Simulation summary

compound & space group & case & theory & result \\
\hline
carborundum & P3m1, No. 156 & (10-10) plane strained biaxially by +2.4%, remaining dimensions unchanged & GGA-PBEsol & average nearest-neighbour interatomic distance 1.901 Å; minimum first-shell distance around C 1.899 Å; longest C–X distance (X = first-shell neighbor) 1.934 Å \\
ZrNbO4 & P-4m2, No. 115 & (100) plane strained biaxially by +1.5%, remaining dimensions unchanged & GGA-PBE & average nearest-neighbour interatomic distance 2.058 Å; minimum first-shell distance around Nb 2.037 Å; longest Nb–X distance (X = first-shell neighbor) 2.054 Å \\
ordered Zr0.5Ti0.5N & P-6m2, No. 187 & (0001) plane strained biaxially by +1.5%, remaining dimensions unchanged & GGA-PBEsol & average nearest-neighbour interatomic distance 2.199 Å; minimum first-shell distance around N 2.180 Å; longest N–X distance (X = first-shell neighbor) 2.256 Å \\
PtCoLaSi2 & I-4m2, No. 119 & same cell size and shape as LaCoCuSi2 & GGA-PBEsol & average nearest-neighbour interatomic distance 2.524 Å; average Pt-site bond length (4 nearest neighbors) 2.373 Å \\
cuprous sulfide & I4_1/amd, No. 141 & (001) plane strained biaxially by +2.25%, remaining dimensions unchanged & GGA-PBEsol & average nearest-neighbour interatomic distance 2.256 Å; minimum first-shell distance around S 2.256 Å; longest S–X distance (X = first-shell neighbor) 2.256 Å \\
ordered Mg0.25Zn0.75O & Pmm2, No. 25 & [100] axis strained by +1.6%, remaining dimensions unchanged & GGA-PBE & average nearest-neighbour interatomic distance 2.003 Å; minimum first-shell distance around Zn 2.004 Å; longest Zn–X distance (X = first-shell neighbor) 2.020 Å \\
MnCd3As2I2 & P3m1, No. 156 & [1-100] axis strained by +2%, remaining dimensions unchanged & GGA-PBEsol & average nearest-neighbour interatomic distance 2.622 Å; minimum first-shell distance around As 2.400 Å; longest As–X distance (X = first-shell neighbor) 2.605 Å \\
InCaRbP2 & P-4m2, No. 115 & (001) plane strained biaxially by +2.4%, remaining dimensions unchanged & GGA-PBEsol & average nearest-neighbour interatomic distance 2.890 Å; minimum first-shell distance around P 2.754 Å; longest P–X distance (X = first-shell neighbor) 2.754 Å \\